| formula | space group | theory | result |
|---|---|---|---|
| Y6Ru5Cu | Cmmm | r²SCAN | permittivity at 633 nm (ε1) -2.9; permittivity at 633 nm (ε2) 13 |
| Co₃GeN | Cmcm | r²SCAN | elastic constant (C11) 297 GPa; elastic constant (C12) 134 GPa; elastic constant (C13) 120 GPa; elastic constant (C22) 265 GPa; elastic constant (C23) 184 GPa; elastic constant (C33) 338 GPa |